First-principles data

## amorphous Si3N4 with 4.3 NH2 and 4.3 NH per nm², reaction N-H* + Ru(tmm)(CO)3 → N-Ru(CO)3(tmm·H)* (Ru(tmm)(CO)3 = tricarbonyl(trimethylenemethane)ruthenium) at a full inhibitor layer of methanesulfonic acid (bound by MeSO3H + NH2* → CH3SO3* + NH3; 3.4 per nm²), less one molecule per cell,, 1.16 nm² cell
r2SCAN+rVV10 results
remark: one patch of a glass that a learned potential made; the slab has a lower form
Bader charge of the reacting N atom at the transition state: -1.62 e
Bader charge of the reacting H atom at the transition state: 0.36 e
Bader charge of the reacting Ru atom at the transition state: 1.00 e
Bader charge of the reacting C atom at the transition state: -0.20 e